Computed values

crystal & space group & theory & result \\
\hline
ZrCoRhSn intermetallic & F-43m & r²SCAN & real part of the dielectric function at 633 nm 24; Im(ε) at 633 nm 19 \\
V3MoRh4 & Pmma & r²SCAN & V_zz(Mo) -3.75 ×10²¹ V/m²; molybdenum electric field gradient (EFG) asymmetry parameter 0.21; magnitude of C_Q(Mo) 2.00 MHz; frequency of the uppermost Mo NQR line 0.593 MHz \\
SrNb(PO4)2 & C2/m & r²SCAN & electron effective mass 6.20 mₑ \\
KCaCeBr6 & P-31c & HSE & calculated band-gap energy 4.83 eV \\
C2H12FeN10O6 & P-1 & r²SCAN+rVV10 & calculated full band gap of the gapped spin channel 2.12 eV \\
LaHBr2 & P63/mmc & r²SCAN+rVV10 & elastic modulus c11 84.4 GPa; elastic modulus c12 20.8 GPa; elastic modulus c13 8.3 GPa; elastic modulus c33 26.4 GPa; elastic modulus c44 7.3 GPa \\
YZrPd4Al2 intermetallic & P-6m2 & r²SCAN & calculated band-gap energy 0.00 eV \\
Ni2Te3 & R-3m & r²SCAN+rVV10 & spectral extent of optical hyperbolicity 0.00 eV; mean imaginary part of the interband dielectric function from 800 to 2500 nm 49 \\
PbCu2O2 (lead copper oxide) & C2/c & r²SCAN & rate of change of the band gap with pressure -46.5 meV/GPa; calculated V(dE_g/dV) 2.47 eV; calculated a_V (lowest direct gap) 1.22 eV; B 53.2 GPa \\
ZrTa4 & I4/m & r²SCAN & formation energy from the elements 0.09 eV atom⁻¹ \\
Mg3Sc2UN6 (magnesium scandium uranium nitride) & C2/m & r²SCAN & E(VB) − E(VB−1) 0.14 eV \\
La6ZnGa3 & P21/m & r²SCAN & g(E_F) 0.76 per eV per atom \\
InS & Immm & r²SCAN+rVV10 & elastic modulus c44 21.6 GPa; elastic modulus c55 4.9 GPa; elastic modulus c66 27.6 GPa \\
Ag2SbTe & Amm2 & r²SCAN & wavelength of the dip in R(λ) 550 nm; reflectance at the dip 49 % \\
Sc2ZnGa9 & P4/mmm & r²SCAN & gallium 4p occupation number per atom 2.1; gallium 4p band centre (filled states only, Fermi level at zero) -4.15 eV \\
Rb6H5Cl & C2/m & r²SCAN+rVV10 shifted to the HSE06 gap & long-wavelength index of refraction 1.60; optical dielectric constant 2.54; n at 589 nm 1.64; long-wavelength birefringence 0.001; birefringence Δn at 589 nm 0.001; V-number 20 \\